Crystal & Symmetry & System & Functional & Result \\
\hline
SiGe & P3m1 & under biaxial strain of +3% in the (0001) plane & GFN1-xTB (tight binding) & energy relative to the unstrained cell 19.38 meV/atom; mean in-plane stress, positive in tension 4.197 GPa \\
RuWO4 & Cmmm & under biaxial strain of -1% in the (010) plane & PET-MAD-S 1.6 (machine-learned potential) & energy relative to the unstrained cell 3.995 meV/atom; mean in-plane stress, positive in tension -6.014 GPa \\
TaAs & I41md & -1.5% biaxial strain in the (001) plane & LDA & energy relative to the unstrained cell 8.419 meV/atom; mean in-plane stress, positive in tension -5.176 GPa \\
kesterite-type CZTSe & - & shear strain of +2.25% between the [110] and [001] directions & PBE & energy relative to the unstrained cell 1.243 meV/atom; shear stress 0.743 GPa \\
Si2GeO6 & C222 & -2.4% biaxial strain in the (001) plane & rigid-ion Morse (force field) & energy relative to the unstrained cell 7.171 meV/atom; mean in-plane stress, positive in tension -3.241 GPa \\
Ta2SrBaO6 & Amm2 & under uniaxial strain of +2.4% in the [100] direction & PBE & energy relative to the unstrained cell 5.707 meV/atom; uniaxial stress, positive in tension 5.818 GPa \\
Sn7Ge & P-43m & under biaxial strain of -0.75% in the (110) plane & GFN1-xTB (tight binding) & energy relative to the unstrained cell 1.029 meV/atom; mean in-plane stress, positive in tension -0.655 GPa \\
cubic perovskite cesium lead bromide & - & under uniaxial strain of +1.5% in the [110] direction & PET-OMAD-S (machine-learned potential) & energy relative to the unstrained cell 0.303 meV/atom; uniaxial stress, positive in tension 0.161 GPa \\
Mo3S4Te2 & - & sheet, +1.6% uniaxial strain along a shortest lattice vector & PBEsol & energy relative to the unstrained cell 2.525 meV/atom; uniaxial stress, positive in tension 1.752 N/m \\
wurtzite InAs & P63mc & +3% biaxial strain in the (0001) plane & PET-OMAD-S (machine-learned potential) & energy relative to the unstrained cell 16.14 meV/atom; mean in-plane stress, positive in tension 2.958 GPa \\
Ge2Sn3SiN8 & Pm & under biaxial strain of -0.75% in the (100) plane & r2SCAN & energy relative to the unstrained cell 1.519 meV/atom; mean in-plane stress, positive in tension -2.054 GPa \\
Fe5CoNi2B8 & Pm & +1% uniaxial strain along [100] & MACE-MPA-0 (machine-learned potential) & energy relative to the unstrained cell 0.469 meV/atom; uniaxial stress, positive in tension 1.905 GPa \\
Sn2Ni2CuAg3 & P-4m2 & +1.6% uniaxial deformation along [100], cell otherwise fixed & SevenNet-l3i5 (machine-learned potential) & energy relative to the unstrained cell 1.828 meV/atom; uniaxial stress, positive in tension 2.210 GPa \\
rock-salt niobium carbide & - & under biaxial strain of +1.6% in the (001) plane & MEAM (force field) & energy relative to the unstrained cell 10.38 meV/atom; mean in-plane stress, positive in tension 8.474 GPa \\
AlIn3Sb4 & Cm & ε_biax = +3% in the (010) plane, all other strains zero & r2SCAN & energy relative to the unstrained cell 19.50 meV/atom; mean in-plane stress, positive in tension 2.848 GPa \\
Na2PO8Cl & P3 & +3% uniaxial strain along [0001], other dimensions held & MACE-MPA-0 (machine-learned potential) & energy relative to the unstrained cell 2.338 meV/atom; uniaxial stress, positive in tension 0.967 GPa \\
AlGaP2 & P-4m2 & under biaxial strain of +1.2% in the (110) plane & rSCAN & energy relative to the unstrained cell 2.565 meV/atom; mean in-plane stress, positive in tension 1.692 GPa \\
Mn2Ta & P63/mmc & under biaxial strain of -3% in the (10-10) plane & MACE-MPA-0 (machine-learned potential) & energy relative to the unstrained cell 21.72 meV/atom; mean in-plane stress, positive in tension -9.525 GPa \\
TiHfSe2Te2 & P3m1 & under biaxial strain of -0.5% in the (0001) plane & rev-vdW-DF2 & energy relative to the unstrained cell 0.426 meV/atom; mean in-plane stress, positive in tension -0.509 GPa \\
Ti3NbO8 & C2/m & under biaxial strain of +1.2% in the (100) plane & PBEsol & energy relative to the unstrained cell 2.732 meV/atom; mean in-plane stress, positive in tension 3.610 GPa \\
YLuO3 & P3m1 & under uniaxial strain of +0.5% in the [11-20] direction & AM05 & energy relative to the unstrained cell 0.050 meV/atom; uniaxial stress, positive in tension 0.325 GPa \\
ZrCu & Pm-3m & under uniaxial strain of +0.5% in the [110] direction & SevenNet-0 (machine-learned potential) & energy relative to the unstrained cell 0.052 meV/atom; uniaxial stress, positive in tension 0.190 GPa \\
beta-MoGe2 & I4/mmm & -0.5% biaxial strain in the (001) plane & CHGNet 0.3.0 (machine-learned potential) & energy relative to the unstrained cell 0.487 meV/atom; mean in-plane stress, positive in tension -0.946 GPa \\
Al3Ga2PSb4 & R3m & ε_biax = +2% in the (0001) plane, all other strains zero & LDA & energy relative to the unstrained cell 9.392 meV/atom; mean in-plane stress, positive in tension 2.675 GPa \\